r2SCAN predicts that an O vacancy with 2 Al in place of 2 Hf beside it near the interface of amorphous HfO2 on amorphous SiO2 (1.2 Å into the amorphous HfO2 from interface 1) (remark: one site in one model; a metastable level in HSE06; the glass itself may hold the carrier; a nearby site is lower; a lower state of another sort isn't counted; includes a wider rearrangement of the stack; the same calculation in HSE06 missed its lab check) has a transition level above valence band of amorphous HfO2 (-1/-2) of 3.97 eV.

HSE06 gives H_i near the a-HfO₂/a-Al₂O₃ interface (site in a-HfO₂ at 2.7 Å from interface no. 1, bound to 1 O in the +1 state and to 2 Hf in the -1 state) (remark: one site in one model; includes a wider rearrangement of the stack; its depth differs with its charge; this method missed its lab check) a transition level above valence band of amorphous HfO2 (+1/-1) of 3.64 eV, a transition level below conduction band of amorphous HfO2 (+1/-1) of 1.92 eV, a transition level above valence band of amorphous Al2O3 (+1/-1) of 3.80 eV and a transition level below conduction band of amorphous Al2O3 (+1/-1) of 1.64 eV.